Calculated properties

When Hf2N2ClBr in R3m is calculated with MACE-MPA-0+D3(BJ) (machine-learned potential) (remark: without LO-TO splitting), the ω_max(Γ) is 598 cm-1.

We ran DFT-LDA on HfW2CrN2 in P4mm (remark: without LO-TO splitting) and found that its ω_max(Γ) is 654 cm-1.

When Al2AsSb in R3m is calculated with PET-OMat-S+D3(BJ) (machine-learned potential) (remark: without LO-TO splitting), the ω_max(Γ) is 364 cm-1.

We ran GGA-PBE on Ga4AlAs5 in Cm (remark: without LO-TO splitting) and found that its ω_max(Γ) is 348 cm-1.

When MgCd3ZnTe5 in R3m is calculated with GGA-PBEsol (remark: without LO-TO splitting), the ω_max(Γ) is 268 cm-1.

When Ba2Ca5 in C2/m is calculated with PET-OMat-S (machine-learned potential) (remark: without LO-TO splitting), the ω_max(Γ) is 141 cm-1.

When MgRuN2 in R3m is calculated with GGA-PBE (remark: without LO-TO splitting), the ω_max(Γ) is 716 cm-1.

We ran GGA-PBEsol on Mg4Se3Te in Cm (remark: without LO-TO splitting) and found that its ω_max(Γ) is 301 cm-1.

We ran PET-OMat-S (machine-learned potential) on RuNiAl2 in P4/mmm (remark: without LO-TO splitting) and found that its ω_max(Γ) is 379 cm-1.

We ran GGA-PBE on ScGaO3 in C2/m (remark: without LO-TO splitting) and found that its ω_max(Γ) is 698 cm-1.

When NaMo3S3 in P63/m is calculated with SevenNet-0+D3(BJ) (machine-learned potential) (remark: without LO-TO splitting), the ω_max(Γ) is 354 cm-1.

We ran GGA-PBEsol on WMoB2 in I-4m2 (remark: without LO-TO splitting) and found that its ω_max(Γ) is 661 cm-1.

When YAgIn in I4mm is calculated with PET-OMat-S (machine-learned potential) (remark: without LO-TO splitting), the ω_max(Γ) is 136 cm-1.

When YScInN3 in Imm2 is calculated with MACE-MPA-0 (machine-learned potential) (remark: without LO-TO splitting), the ω_max(Γ) is 508 cm-1.

We ran PET-MAD-S 1.6+D3(BJ) (machine-learned potential) on AlGa2As3 in Cmc2_1 (remark: without LO-TO splitting) and found that its ω_max(Γ) is 357 cm-1.

We ran PET-OMat-S+D3(BJ) (machine-learned potential) on InGaSb2 in P3m1 (remark: without LO-TO splitting) and found that its ω_max(Γ) is 200 cm-1.